DFT results

Q: What does r2SCAN+D3(BJ)-ATM give for the (0001) face of hexagonal Mg4Zn3 (No. 176) (t_film = 11.5 Å)?
A: The density of electronic states g(E) within roughly 0.2 eV on either side of the Fermi level is 0.382 states/eV per atom.

Task: estimate the GGA-PBEsol result for trigonal NbW2 (No. 164).
Answer: volume 16.2 Å³/atom

Q: What does HSE06 give for monoclinic Rb3KZn2Ge2 (No. 6)?
A: The calculated maximum bandgap in the neighbourhood of the Fermi energy is 0.785 eV and the calculated HOMO-LUMO energy gap ΔEHL is 0.785 eV.

Task: estimate the PET-OMat-S (machine-learned potential) result for orthorhombic KAgHfS3 (No. 63).
Answer: volume 23.3 Å³/atom

Task: estimate the r²SCAN result for the Hf_Zn defect in tetragonal ZnSnSb2 (No. 122) (1 of 8 replaced).
Answer: unit-cell edge length a 6.365 Å, c-axis length 12.75 Å, mean dopant–neighbour distance over the 4 closest atoms 2.780 Å and relative change in volume per atom 2.302 %

Q: What does r2SCAN+SOC give for the Mo_W defect (site 4 of 4) in tetragonal NbW7 (No. 123) (1 of 28 replaced) (remark: doubtful: it includes the strain energy of another functional's geometry)?
A: The substitutional energy is -0.02 eV.

Q: What does GGA-PBEsol give for the (10-10) surface of UCoSn (P-62m) (6.0 Å film)?
A: The density of electronic states g(E) within roughly 0.2 eV on either side of the Fermi level is 2.128 states/eV per atom and the spin polarization ratio near the Fermi energy is 63.59 %.

Task: estimate the GFN1-xTB (tight binding) result for the O_C defect in hexagonal Si3C (No. 187) (1 of 8 replaced).
Answer: density of electronic states g(E) within roughly 0.4 eV on either side of the Fermi level 0.303 states/eV per atom